Compound & Symmetry & Functional & Average volume per atom [Å³/atom] \\
\hline
VNb2WC4 & Pmm2 & MACE-MPA-0 (machine-learned potential) & 10.8 \\
ordered In$_{0.75}$Ga$_{0.25}$As & P-43m & revPBE+D3 & 27.9 \\